Computed values

We ran r2SCAN with a full core hole on an O atom (neighbours Ga at 1.87 Å (which has 4 O), Ga at 1.92 Å (4 O), Zn at 2.00 Å (4 O); 1.8 Å from the defect) at an O vacancy (charge +2; the missing O was bonded to 1 In, 1 Ga and 2 Zn; nearest metals Zn at 2.2 Å, Ga at 2.3 Å, Zn at 2.4 Å, In at 2.6 Å and Zn at 3.4 Å) in amorphous In-Ga-Zn oxide (In:Ga:Zn = 2:1:3) (1 eV broadening, energy scale calibrated to ZnO's measured peak) (remark: such values missed their lab check; a learned potential made the glass) and found that its X-ray absorption onset E_onset at the O K edge (0.25 Mb criterion) is 532.29 eV, its center of gravity of the O K-edge absorption from 528 to 548 eV is 538.48 eV, its X-ray absorption peak energy E_p (O K edge, 1st of 2 peaks) is 534.0 eV and its position of the 2nd of 2 oxygen K-edge absorption peaks is 538.2 eV.
We ran r2SCAN on an In atom (bonded to 6 O at 2.13 to 2.29 Å) in amorphous In-Ga oxide (In:Ga = 2:1) (defect-free, quenched sample 6) (remark: such values missed their lab check, which had only other elements; a learned potential made the glass) and found that its ¹¹⁵In quadrupole coupling C_Q (eQV_zz/h) is -94 MHz and its quadrupolar asymmetry is 0.76.